Calculated properties

The initial uptake of WCl5 after the inhibitor aniline (100 Pa; a layer with a one-molecule gap in each cell wherever it stays) on bare W(110) versus amorphous Si₃N₄ with 4.3 NH₂ and 4.3 NH per nm² (precursor gas at 10 Pa) was studied in transition-state theory on optB88-vdW//r²SCAN+rVV10 (no better than guessing on published processes) (remark: r2SCAN+rVV10 missed its lab check on sticking probabilities; first steps on ideal surfaces, not a film's selectivity; one patch of a glass that a learned potential made; the slab has a lower form; this approach missed its lab check on selectivity; uptake on W(110) may be too high), where its log10 of the uptake rate on W(110) over that on Si3N4 (250 °C) equals 0.0, its log10 of the uptake rate on W(110) over that on Si3N4 (400 °C) equals 0.0 and its log10 of the uptake rate on W(110) over that on Si3N4 (550 °C) equals 0.0.